Simulation summary

crystal; case; functional; remark; ground-state Bader charge of C [e]; Bader charge on C in the core-hole state, including the charge of the hole [e]; adsorbate Bader electron gain in the core-hole state (overstates charge transfer)
amorphous SiO2 surface at a coverage of 4.1 OH per nm²; "C atom (in a molecule with no bond to the surface; bonded to 3 H and C) of intact adsorbed butanal, surface coverage 0.69 nm⁻²"; r2SCAN on r2SCAN+rVV10 geometries; "one small patch, and a learned potential made the glass; the surface is metastable, as it has a lower form; at best metastable, as a reacted form is lower"; -0.01; -1.11; 0.06